Calculated properties

Calculations on the (001) surface of tetragonal Ag2Zn3ThTe2O12 (I41/acd) with r²SCAN yield a surface energy of 1.02 J/m^2.

With Boltzmann equation in PET-MAD, on a structure that the potential relaxed and DFT didn't, we obtain for rhombohedral CdZnS2 (R3m) (temperature: 300) a mean lattice thermal conductivity κL at 300 K (BTE, machine learning potential) of 9.12 W/mK, a lattice thermal conductivity along the most conductive direction at 300 K from the Boltzmann transport equation with a machine-learned potential of 9.28 W/mK, a lattice thermal conductivity along the least conductive direction at 300 K (BTE, machine-learned potential) of 8.79 W/mK, a max-to-min anisotropy ratio of the phonon thermal conductivity at 300 K from BTE calculations with a machine-learned force field of 1.06, a direction-averaged LTC in the isotopically pure limit at 300 K (MLP-based phonon BTE) of 9.50 W/mK and an average phonon linewidth as a percentage of frequency at 300 K from a BTE calculation with a machine learning potential (MLP) of 1.87 %.

Calculations on cubic Cs2PbZnF6 (Fm-3m) with a learned potential, quasi-harmonic to first order, on a structure that the potential relaxed and DFT didn't yield a MLIP-predicted c-axis CTE at 300 K of 17.1 ppm/K.

Calculations on wurtzite aluminum monophosphide (P63mc) with r2SCAN+rVV10 yield a bulk modulus K of 92 GPa. Experimentally, AlP (F-43m) has a bulk modulus of 95 GPa.

With G0W0 with the Bethe-Salpeter equation (from r2SCAN), we obtain for triclinic GeNbCl5F3 (P-1) a calculated optical gap E_opt from G_0W_0 plus the Bethe-Salpeter equation of 1.84 eV, a lowest direct exciton energy (G0W0+BSE) of 1.87 eV and a lowest singlet exciton binding energy based on G0W0 quasiparticle energies of 2.50 eV.

Calculations on the (11-21) surface of hexagonal trifluoramine (NF3) (P63mc) with r2SCAN+rVV10 yield a surface energy of 0.09 J/m^2.

With r²SCAN, we obtain for Na4Ga3Ge3O12Cl (P-43n) a formation enthalpy of -2.01 eV/atom.

Calculations on orthorhombic Zn2In3VO9 (Cmcm) with r²SCAN yield a position of the strongest Raman peak above 50 cm⁻¹ of 801 cm⁻¹, a Raman scattering efficiency of the strongest peak above 50 cm⁻¹ of 1188.1 10⁻⁹ per cm and steradian, a total Raman dS/dΩ (non-LO modes with ω > 50 cm⁻¹) of 2029.2 10⁻⁹ per cm and steradian, an area of the dominant Raman line normalised to that of the whole spectrum of 59 % and a maximum zone-center phonon frequency without the nonanalytic correction of 802 cm⁻¹.

Calculations on AgZn2AlTe4 (I-42m) with r2SCAN+rVV10 yield a r2SCAN-BTE phonon thermal conductivity at 300 K, maximised over all directions of 4.67 W/mK.

Calculations on rhombohedral ScMo(BO3)2 (R-3) with r²SCAN yield a mass density of 4.28 g/cc, an E_hull (compound itself excluded from the hull) of 40 meV/atom and a cohesion energy of 6.62 eV/atom.

Calculations on trigonal SnSb2 (P-3m1) with r2SCAN+rVV10 yield an a-axis plasma frequency of 9.89 eV, a ħω_p,b of 9.89 eV, a c-axis plasma frequency of 10.04 eV and a largest plasma energy ħω_p along any direction of 10.04 eV.

Calculations on PbCrO4 (I41/a) with r²SCAN yield a mass density of 6.40 g/cc, an E_hull (compound itself excluded from the hull) of 9 meV/atom and a cohesion energy of 4.70 eV/atom. In the lab, PbCrO4 (P21/c) shows a cohesive energy of 2519.2 kJ/mol, or 4.3516 eV per atom (298 K). In the lab, PbCrO4 (crocoite, P21/c) shows a density of 5.99 g/cm³ (mean value for natural mineral).

Calculations on the (40-41) surface of Ta3WN4 (P-6m2) with r²SCAN yield a surface energy of 2.59 J/m^2.

Calculations on tetragonal ZnAl2SnN4 (I-4) with HSE06 with spin-orbit coupling where it matters, at 300 K yield a m*_DOS,h (HSE06) of 1.73 m_e.

Calculations on tetragonal ScMn2Co4Ga (P4/mmm) with revTPSS yield a formation enthalpy of -0.20 eV/atom.

With evGW0 from r2SCAN, we obtain for orthorhombic CH2B3N3 (Pmm2) a minimum vertical QP gap in eigenvalue-only self-consistent GW with fixed W (evGW0) of 7.01 eV.

Calculations on CdBe5Se6 (P21) with HSE06 yield a calculated electronic band gap of 3.78 eV.

Calculations on the (001) surface of tetragonal Zn2BiSb3 (P41) with r²SCAN yield a surface energy of 0.28 J/m^2.

With r2SCAN+U, we obtain for rhombohedral Tl2NiMnO6 (R3) a magnetic moment per atom of 0.50 μB per atom.

Calculations on trigonal In3As2P (P3m1) (wavelength: 850, thickness: 1500, diameter: 30, bias: 3, gap: HSE06, bands: hse06) with HSE06, with r2SCAN's spin-orbit correction yield a calculated bandgap of the photodiode absorber of 0.58 eV.

Calculations on trigonal In6AsP5 (P31m) with r2SCAN+rVV10 yield a magnetic moment per atom of 0.00 μB per atom.

With HSE06, we obtain for triclinic KGeNbO5 (P-1) a calculated smallest direct band-gap energy Eg,dir of 4.79 eV and a calculated E_gap with SO coupling of 4.75 eV.

Calculations on monoclinic Ir2Sb5As (C2/m) with r²SCAN yield a magnetic moment per atom of 0.00 μB per atom.

Calculations on Sr7Ru3O13 (P4/mmm) with r²SCAN (remark: the magnetic order is undecided) yield a maximum on-site magnetic moment of 1.09 μ_B, a magnetisation μ0M of 0.22 T, an abs((N_↑ − N_↓)/(N_↑ + N_↓)) at EF of 99 % and a magnetic energy difference ΔE = E_other − EFM (lowest-energy other order) of 0.0 meV per magnetic atom.

With r2SCAN+U, we obtain for Zn3Ni13O16 (Im-3m) a maximum on-site magnetic moment of 1.68 μ_B, a magnetisation μ0M of 0.00 T and a magnetic energy difference ΔE = E_other − EFM (lowest-energy other order) of -101 meV per magnetic atom.

With r²SCAN, we obtain for orthorhombic scandium orthoarsenate (ScAsO4) (Cmcm) an average volume per atom of 12.8 Å³ per atom.

With r2SCAN+D4, we obtain for tetragonal cupric telluride (CuTe) (P4/nmm) a magnetic moment per atom of 0.00 μB per atom.

With r²SCAN, we obtain for orthorhombic HfGe (Pnma) a magnetic moment per atom of 0.00 μB per atom.

Calculations on monoclinic SrIrO4 (Cm) with r²SCAN yield a bulk modulus K of 57 GPa.

Calculations on vanadium(IV) oxide(M1) with r2SCAN+U with the gap of HSE06, with independent particles yield a k (film, λ = 193 nm) of 1.50 and a refractive index n of the film at 193 nm of 1.91.

Calculations on tetragonal FePtAl2 (P4/mmm) with r²SCAN yield a formation enthalpy of -0.66 eV/atom.

Calculations on tetragonal Sc2Cd2O (P4/nmm) with r2SCAN+rVV10 (remark: the magnetic order is undecided) yield a magnetic moment per atom of 0.05 μB per atom.